amorphous indium zinc oxide (In:Zn = 5:1 in atomic ratio) with interstitial oxygen (at a site where it rests at charge 0 as a peroxide ion, with O bonded to In at 2.13 Å, In at 2.21 Å, and O bonded to In at 2.14 Å, In at 2.33 Å, In at 2.63 Å, Fermi level at the conduction band minimum, against ½O2) was studied in r²SCAN (remark: a learned potential made the glass; not checked against measurements, and a related check on crystals missed; a single hole may be bound too weakly; one site in one model), where its defect formation energy, q = -1 equals 0.79 eV.